Calculated properties

Q: What does DFT (r2SCAN) give for Sn on Al's site at the threading edge (a-type) dislocation in AlN (space group P63mc) (Burgers vector 1/3⟨11-20⟩, line along [0001], glide plane (1-100), core structure: 4 ring, one defect per 10.0 Å of line) (remark: this method missed its lab check in Si; the clean core has a lower form, which was corrected for; the core shifts or is rebuilt, so it depends on the defects' spacing)?
A: The dislocation binding energy with the Fermi level at the middle of the band gap, positive if attractive, defect charge +1 in the bulk and -1 at the dislocation core is 2.10 eV, the segregation energy to the dislocation for charge state +1, sign chosen so that positive means attraction is 1.61 eV, the segregation energy to the dislocation for charge state 0, sign chosen so that positive means attraction is 3.26 eV and the segregation energy to the dislocation for charge state -1, sign chosen so that positive means attraction is 5.03 eV.

Task: estimate the r²SCAN ΔSCF on r²SCAN+rVV10 geometries result for an O atom (in CHMnO2; bonded to C; accepting an H bond from O) of the adsorbed product of the step O-Mn(EtCp)* + HCOOH → O-Mn(O2CH)* + EtCpH (earlier: Mn(EtCp)2 binds at O-H and loses EtCp as EtCpH) on low-cristobalite SiO2 (101) facet terminated by single silanols at 4.9/nm² (θ = 0.61 nm⁻²) (remark: not checked against measurements; the product may have lower forms).
Answer: ΔBE(O 1s) vs. O bonded to C in HCOOH(g) -1.13 eV, initial-state component of the O 1s binding energy shift with respect to O bound to C in gaseous HCOOH 0.15 eV and final-state effect on the O 1s core-electron binding energy shift from O bonded to C in gaseous HCOOH -1.28 eV

Q: What does r²SCAN molecular dynamics give for the recoil ejection of HfS from the surface of m-HfO2(-111), bare before treatment, with S on O sites at 5.3 nm⁻² (19.02 eV recoil along the outward surface normal applied to HfS as a unit, bridging ligands included, 3 Hf-O, 2 Hf-S and 1 S-Hf surface bonds, Hf 1.44 Å beneath the topmost atom, 1.31 nm² supercell, T = 0 K, single MD trajectory, fragment taken as the kicked atoms with any ligands carried along, less any that detached) (remark: may be off, as the trajectory didn't conserve energy well)?
A: The elevation gain of the departing fragment at 111.06 fs is 3.54 Å, the elevation gain of the departing fragment at 135.06 fs is 4.03 Å, the elevation gain of the departing fragment at 168.06 fs is 4.53 Å, the elevation gain of the departing fragment at 216.06 fs is 5.00 Å, the elevation gain of the departing fragment at 274.77 fs is 5.53 Å and the elevation gain of the departing fragment at 334.42 fs is 6.02 Å.

Task: estimate the result of a mean-field microkinetic model on optB88-vdW//rev-vdW-DF2 (worse than guessing on published processes) for two-step platinum thermal ALD on a Pt(111) substrate with a Pt(CH3)2(COD)–H2O2 pulse sequence (doses: 10 Pa for 2 s then 100 Pa for 10 s, with 5 s purges, cod: 1,5-cyclooctadiene) (remark: this model missed its lab check; the precursor already loosens a ligand as it lands; the model has no sink for the precursor's carbon, so any that stays limits growth; no sign that the precursor is stable; saturation is unsure, as dense layers rebuild the surface).
Answer: atomic layer deposition window, upper temperature (scanned 50–400 °C) 400 °C

Task: estimate the ωB97M-V//ωB97X-D3(BJ) result for the gas-phase dissociation Co(CO)(NO)(PMe3)⁺ → Co(NO)(PMe3)⁺ + CO (remark: not checked against measurements; spin-contaminated; a ground state's spin is unsure).
Answer: energy of dissociation at 0 K 0.85 eV

Q: What does HSE06 on r²SCAN geometries give for an O atom (bonded to 1 In, 1 Ga and 1 Zn; 3.58 Å from the defect) at an O vacancy (charge 0; the missing O was bonded to 2 In and 1 Ga; nearest metals In at 1.5 Å, In at 2.0 Å, Ga at 2.1 Å, Ga at 3.2 Å and Zn at 3.4 Å) in a-In–Ga–Zn–O with cation ratio In:Ga:Zn = 2:1:2 (remark: such values missed their lab check; a learned potential made the glass)?
A: The ¹⁷O C_Q is -3.84 MHz.

Task: estimate the HSE06-D3(BJ)//r²SCAN+rVV10 result for the reaction Li(DME)* + F* → Li vacancy + LiF(DME)(g) (DME = 1,2-dimethoxyethane) at a top Li atom (originally bonded to 5 F) on LiF(100) slab (1.18 nm² supercell) (remark: not checked against measurements).
Answer: E_des of the etch product 3.80 eV

Q: What does HSE06-D3(BJ)//r²SCAN+rVV10 give for the reaction Hf* + F* + H2O(g) → Hf(OH)* + HF(g) at a top Hf atom (originally bonded to 6 F; already out on the surface, 6.3 Å from its lattice site) on fluorinated m-HfO2(-111) with 18.3 F/nm² (restructured surface, 1.31 nm² supercell) (remark: not checked against measurements; the surface has many rebuilt forms, and lower ones may exist; the surface is metastable, as it has a lower form)?
A: The ligand uptake energy (negative = exothermic) is 0.35 eV.